Task: estimate the TM result for HfZr3Pd2 (P4mm).
Answer: volume 19.5 Å³ per atom

Task: estimate the PET-MAD-S 1.6 (machine-learned potential) result for trigonal ordered Sn0.5Ge1.5C (P3m1) (at 7.5 gigapascals).
Answer: volume 15.8 Å³ per atom

Task: estimate the r2SCAN meta-GGA result for tetragonal ordered AgI0.5Cl0.5 (P4/mmm).
Answer: volume 25.3 Å³ per atom

Q: What does DFT (PBEsol) give for tetragonal Ba4HfGe3O12 (P4/mmm)?
A: The volume is 12.5 Å³ per atom.